DFT results

a mean-field microkinetic model on rev-vdW-DF2 (worse than guessing on published processes) predicts that the thermal AB cycle for Ir ALD on Ir(111) (A: (MeCp)Ir(chd), B: O3) (doses: 10 Pa for 2 s then 100 Pa for 10 s, with 5 s purges, chd: 1,3-cyclohexadiene) (remark: this model missed its lab check; the model has no sink for the precursor's carbon, so any that stays limits growth; saturation is unsure, as dense layers rebuild the surface; no growth of Ir; that may be false, as this functional puts deposition too far uphill) has a net per-cycle Ir growth at 400 °C of 0.0081 atoms/nm².